Computed values

Compound  Space group  Functional  Remark  Result
zircon-type hafnium silicate (100)/tetragonal niobium dioxide (100) stack  -  r2SCAN+rVV10  -  interfacial work of separation 1.16 J/m^2; minimum distance across the interface d_min 2.08 Å; interface dipole barrier 0.559 eV
trigonal magnesium iodide (0001)/cubic barium stannate (100) stack  -  r2SCAN+rVV10  -  interfacial work of separation 0.309 J/m^2; minimum distance across the interface d_min 3.36 Å; interface dipole barrier -0.431 eV
rock-salt niobium nitride (100)/rhombohedral Ca2PI(10-14) stack  -  r2SCAN+rVV10  this method failed a lab check: work of separation  interfacial work of separation 0.761 J/m^2
Cu1 In3 Sb2 Te2  P-4m2  DFT (r2SCAN)  -  net magnetic moment μ 0.00 μB per atom
face-centered cubic actinium(111)/hexagonal tantalum diboride (0001) stack  -  r2SCAN+rVV10  -  interfacial work of separation 3.20 J/m^2; minimum distance across the interface d_min 2.68 Å; work function difference (film minus the substrate) -3.20 eV
hexagonal YGa2(11-20)/cubic titanium nitride (100) stack, lattice match 2  -  r2SCAN+rVV10  -  interfacial work of separation 1.43 J/m^2; minimum distance across the interface d_min 2.48 Å; work function difference (film minus the substrate) 1.62 eV
Ca1 Ni1 Y1  Cmcm  DFT (r2SCAN)  -  G-modulus 19 GPa; Young's modulus (Y) 48 GPa
fcc copper(111)/ε-GaSe(0001) stack  -  r2SCAN+rVV10  this method failed a lab check: work of separation  interfacial work of separation 0.645 J/m^2
Pt3Bi on a-Al2O3  -  r2SCAN with HSE06 band edges  a learned potential made the glass; doubtful  p-type SBH 3.88 eV
Fm-3m TbTe(100) on P63/mmc Ru(0001)  -  r2SCAN+rVV10  -  interfacial work of separation 2.47 J/m^2; minimum distance across the interface d_min 2.64 Å; work function difference (film minus the substrate) -1.85 eV
P6322 Ni3N(0001) on P21/m In6S7(001)  -  r2SCAN+rVV10  this method failed a lab check: work of separation  interfacial work of separation 1.78 J/m^2
zircon-type tantalum borate (100)/rhombohedral Ca2Pt3O8(0001) stack  -  r2SCAN+rVV10 with HSE06 band edges  -  valence band lineup (film measured from the substrate) -3.75 eV; conduction band lineup (film measured from the substrate) -1.42 eV
cubic xenon(111)/trigonal zirconium diselenide (0001) stack  -  r2SCAN+rVV10  -  interfacial work of separation 0.151 J/m^2; minimum distance across the interface d_min 3.91 Å; interface dipole barrier -0.0898 eV
Fm-3m Rh(111) on R-3m AgInO2(01-12)  -  r2SCAN+rVV10  this method failed a lab check: work of separation  interfacial work of separation 1.85 J/m^2
cubic Laves phase YRh2(100)/orthorhombic Ca3VN3(100) stack  -  r2SCAN+rVV10  this method failed a lab check: work of separation  interfacial work of separation 1.98 J/m^2
P-421m BaS3(100) on R-3c Al2O3(0001)  -  r2SCAN+rVV10 with HSE06 band edges  -  valence band lineup (film measured from the substrate) 3.76 eV; conduction band lineup (film measured from the substrate) -1.99 eV